Simulation summary

r2SCAN predicts that FeY2LaCa in P4/mmm, no. 123 (remark: With all its spins parallel, the crystal lies 7.8 meV per spin above this order in r2SCAN, which is far more than in the model. So its spins don't follow the model, and none of these values can be relied on) has a mean spins by Hirshfeld partitioning (Fe) of 1.33 μB. r2SCAN predicts that InTi2Sc in Ama2, no. 40 has a Curie point Tc of 387 K, a MFA critical temperature Tc of 619 K and a paramagnetic Curie–Weiss temperature of 471 K. HSE06 gives magnesium-site vanadium in MgB2C2 in Cmce, no. 64 (8d site (0.15, 0, 0)) a donor level (+1/0) above Ev of 0.22 eV, a donor level (+1/0) below Ec of 1.67 eV, an acceptor level (0/-1) above Ev of 1.87 eV and an acceptor level (0/-1) below Ec of 0.02 eV. HSE06 + SOC predicts that holes in the valence band of HfAlCuS4 in Imma, no. 74 has a thermopower at 900 K for a doping level of 1e+18 cm⁻³ of 687 uV/K, a thermopower at 900 K for a doping level of 1e+19 cm⁻³ of 511 uV/K, a thermopower at 900 K for a doping level of 1e+20 cm⁻³ of 315 uV/K and a thermopower at 900 K for a doping level of 1e+21 cm⁻³ of 135 uV/K. r²SCAN+rVV10 predicts that OsI2F2 in Cmmm, no. 65 has an electric field gradient (EFG) Vzz at osmium nuclei of -6.72 ×10²¹ V/m², an osmium electric field gradient (EFG) asymmetry parameter of 0.35, an absolute value of eQV_zz/h at the osmium nucleus of 140 MHz and a highest zero-field quadrupole resonance frequency of the Os nuclei of 71.3 MHz. r2SCAN predicts that Au-197 Mossbauer data on AuAs2Te in P2/m, no. 10 has a quadrupole splitting ΔEQ of Au of 0.71 mm/s, an electric field gradient (EFG) Vzz at gold nuclei of 6.41 ×10²¹ V/m² and a gold electric field gradient (EFG) asymmetry parameter of 0.50. HSE06 with a spin-orbit shift gives a bilayer with GeBi2Te4 on top of SnS2 a calculated band gap of SnS2 of 2.457 eV and a calculated band gap of GeBi2Te4 of 0.532 eV. r2SCAN gives Al24Pt9La4 in P-1, no. 2 an interstitial electron count per f.u. of 2.29. r2SCAN gives the 193Ir Mössbauer spectrum of CaLaIr in Pnma a quadrupole splitting ΔEQ of Ir of -5.74 mm/s, an electric field gradient (EFG) Vzz at iridium nuclei of -37.2 ×10²¹ V/m² and an iridium electric field gradient (EFG) asymmetry parameter of 0.01. HSE06 + SOC gives WMoS4 in P-6m2 a S (undoped, τ ∝ 1/DOS, 600 K) of 582 uV/K and a S (undoped, τ ∝ 1/DOS, 900 K) of 435 uV/K. r2SCAN predicts that ZnPdLa6 in I4/mmm, no. 139 has a zinc electric field gradient (EFG) asymmetry parameter of 0.00. r2SCAN gives In2Sr2Ba3 in R-3m, no. 166 an electric field gradient (EFG) Vzz at strontium nuclei of 0.87 ×10²¹ V/m², a strontium electric field gradient (EFG) asymmetry parameter of 0.00, an absolute value of eQV_zz/h at the strontium nucleus of 6.43 MHz, a highest zero-field quadrupole resonance frequency of the Sr nuclei of 1.07 MHz and an electric field gradient (EFG) Vzz at indium nuclei of -0.47 ×10²¹ V/m². r²SCAN with HSE06 band edges predicts that Sc3In on top of InGaAs2 (001) (remark: this method failed its lab check) has an electron barrier height of -0.57 eV and a hole barrier height of 1.09 eV. r²SCAN+rVV10 predicts that a 1T-TaS2 contact to monolayer ZrSe2 has a ΔE_vac on adding the sheet of 0.003 eV. r²SCAN+rVV10 shifted to the HSE06 gap predicts that AgCuBr4 in C2/c has a refractive index at 589 nm of 1.41. r²SCAN + SOC gives Rh3Co2 in Immm, no. 71 a MCA constant of 0.42 MJ/m³ and a magneto-crystalline anisotropy energy E_MCA of 0.083 meV per magnetic atom. r2SCAN gives TiP3TeO12 in R3c, no. 161 a bulk/shear modulus ratio of 2.11. r²SCAN with HSE06 band edges predicts that Co on Ir's site in IrV3O9 in C2/c has an acceptor level (0/-1) above Ev of 0.39 eV. r2SCAN gives AuRh2Cr in P4/mmm, no. 123 an electric field gradient (EFG) Vzz at gold nuclei of 3.48 ×10²¹ V/m², a gold electric field gradient (EFG) asymmetry parameter of 0.00, an absolute value of eQV_zz/h at the gold nucleus of 46.0 MHz and a highest zero-field quadrupole resonance frequency of the Au nuclei of 23.0 MHz. r2SCAN predicts that V5S6 in P-31c has a paramagnetic Curie–Weiss temperature of -502 K. In the lab, V5S6 (phase not stated) shows a Curie-Weiss temperature of 4 K (Curie-Weiss fit with temperature-independent term, magnetic susceptibility). r2SCAN gives the 197Au Mössbauer spectrum of Ta2Au in I4/mmm a quadrupole splitting ΔEQ of Au of -2.98 mm/s, an electric field gradient (EFG) Vzz at gold nuclei of -28.1 ×10²¹ V/m² and a gold electric field gradient (EFG) asymmetry parameter of 0.00. r2SCAN gives IrRhGe2 in P2_1/m, no. 11 an electric field gradient (EFG) Vzz at iridium nuclei of 21.2 ×10²¹ V/m², an iridium electric field gradient (EFG) asymmetry parameter of 0.34, an absolute value of eQV_zz/h at the iridium nucleus of 418 MHz and a highest zero-field quadrupole resonance frequency of the Ir nuclei of 213 MHz. r²SCAN with HSE06 band edges predicts that the Al_Sn defect in SnTiO4 in I4_1md, no. 109 (in the growth environment that most promotes this defect) has a formation energy (EF = Eg/2) of 0.72 eV. r²SCAN with HSE06 band edges predicts that the Pr_Ba defect in BaSi7N10 in Pc, no. 7 (in the growth environment that most promotes this defect) has a formation energy (EF = Eg/2) of 1.05 eV.